Calculated properties

## lanthanum rhodium indium germanide (La$_3$RhIn$_3$Ge$_2$) in No. 189
r2SCAN results
nearest neighbours (Rh–In): 2.86 Å
nearest neighbours (In–Ge): 2.95 Å
nearest neighbours (La–Rh): 3.05 Å

## silver manganese chloride (AgMn$_3$Cl$_8$) in No. 12
r2SCAN+U+rVV10 results
nearest neighbours (Ag–Cl): 2.45 Å
nearest neighbours (Mn–Cl): 2.49 Å